First-principles data

Task: estimate the transition-state theory with Eckart tunneling on PW6B95-D3(BJ)//ωB97X-D3(BJ) result for the gas-phase protolysis Ru(CH2CHCH2)2(cod) + CH3OH → Ru(CH2CHCH2)(CH3O)(cod) + CH3CHCH2 (cod: 1,5-cyclooctadiene) (remark: the same calculation in ωB97M-V missed its lab check on rates).
Answer: log10 k_HPL at 100 °C (k in cm³/molecule/s) -26.6, log10 k_HPL at 200 °C (k in cm³/molecule/s) -24.1, log10 k_HPL at 300 °C (k in cm³/molecule/s) -22.4 and log10 k_HPL at 400 °C (k in cm³/molecule/s) -21.2

Task: estimate the transition-state theory with Eckart tunneling on ωB97M-V//ωB97X-D3(BJ) result for the gas-phase oxidative addition Rh(hfac)(CO)2 + CH3OH → RhH(CH3O)(hfac)(CO)2 (hfac: hexafluoroacetylacetonate) (remark: this method missed its lab check on rates; may be far slower at low pressure).
Answer: log10 k_HPL at 100 °C (k in cm³/molecule/s) -38.5, log10 k_HPL at 200 °C (k in cm³/molecule/s) -33.4, log10 k_HPL at 300 °C (k in cm³/molecule/s) -30.1 and log10 k_HPL at 400 °C (k in cm³/molecule/s) -27.7

Task: estimate the transition-state theory with Eckart tunneling on CCSD(T)//ωB97X-D3(BJ) result for the gas-phase protolysis Al(C2H5)Cl2 + HCl → AlCl3 + C2H6 (remark: the same calculation in ωB97M-V missed its lab check on rates).
Answer: log10 k_HPL at 100 °C (k in cm³/molecule/s) -15.9, log10 k_HPL at 200 °C (k in cm³/molecule/s) -15.4, log10 k_HPL at 300 °C (k in cm³/molecule/s) -15.0 and log10 k_HPL at 400 °C (k in cm³/molecule/s) -14.7

Task: estimate the transition-state theory with Eckart tunneling on PBE0-D3(BJ)//ωB97X-D3(BJ) result for the gas-phase ligand exchange Pt(CH3)2(cod) + SiH(CH3)3 → PtH(CH3)(cod) + Si(CH3)4 (cod: 1,5-cyclooctadiene) (remark: not checked against measurements; part of the path wasn't followed, so the barrier may be higher).
Answer: log10 k_HPL at 100 °C (k in cm³/molecule/s) -27.7, log10 k_HPL at 200 °C (k in cm³/molecule/s) -25.2, log10 k_HPL at 300 °C (k in cm³/molecule/s) -23.6 and log10 k_HPL at 400 °C (k in cm³/molecule/s) -22.5

Task: estimate the transition-state theory with Eckart tunneling on PBE0-D3(BJ)//ωB97X-D3(BJ) result for the gas-phase protolysis Cu(dmap)2 + CH3OH → Cu(CH3O)(dmap) + Hdmap (Hdmap: 1-dimethylamino-2-propanol, dmap: 1-dimethylamino-2-propoxide) (remark: the same calculation in ωB97M-V missed its lab check on rates; in ωB97M-V at 300 °C it's limited by the products' separation, so only an upper bound; overstated, as the saddle lies below the reactants).
Answer: log10 k_HPL at 100 °C (k in cm³/molecule/s) -18.7, log10 k_HPL at 200 °C (k in cm³/molecule/s) -16.2, log10 k_HPL at 300 °C (k in cm³/molecule/s) -14.9 and log10 k_HPL at 400 °C (k in cm³/molecule/s) -14.7

Task: estimate the transition-state theory with Eckart tunneling on ωB97M-V//ωB97X-D3(BJ) result for the gas-phase addition Mo((CH3)3CN)2Cl2 + HI → Mo((CH3)3CNH)((CH3)3CN)Cl2I (remark: not checked against measurements; may be far slower at low pressure).
Answer: log10 k_HPL at 100 °C (k in cm³/molecule/s) -15.9, log10 k_HPL at 200 °C (k in cm³/molecule/s) -15.5, log10 k_HPL at 300 °C (k in cm³/molecule/s) -15.1 and log10 k_HPL at 400 °C (k in cm³/molecule/s) -14.9

Q: What does transition-state theory with Eckart tunneling on PBE0-D3(BJ)//ωB97X-D3(BJ) give for the protolysis reaction Ga(CH3)3(g) + HN(CH3)2(g) → Ga(N(CH3)2)(CH3)2(g) + CH4(g) (remark: the same calculation in ωB97M-V missed its lab check on rates)?
A: The log10 k_HPL at 100 °C (k in cm³/molecule/s) is -20.7, the log10 k_HPL at 200 °C (k in cm³/molecule/s) is -19.5, the log10 k_HPL at 300 °C (k in cm³/molecule/s) is -18.7 and the log10 k_HPL at 400 °C (k in cm³/molecule/s) is -18.0.

Q: What does transition-state theory with Eckart tunneling on PW6B95-D3(BJ)//ωB97X-D3(BJ) give for the gas-phase insertion TaH3Cp2 + SiH2 → TaH2(SiH3)Cp2 (remark: the same calculation in ωB97M-V missed its lab check on rates; in ωB97M-V at 300 °C it's limited by collisions, so only an upper bound; overstated, as the saddle lies below the reactants; may be far slower at low pressure)?
A: The log10 k_HPL at 100 °C (k in cm³/molecule/s) is -9.4, the log10 k_HPL at 200 °C (k in cm³/molecule/s) is -9.3, the log10 k_HPL at 300 °C (k in cm³/molecule/s) is -9.3 and the log10 k_HPL at 400 °C (k in cm³/molecule/s) is -9.2.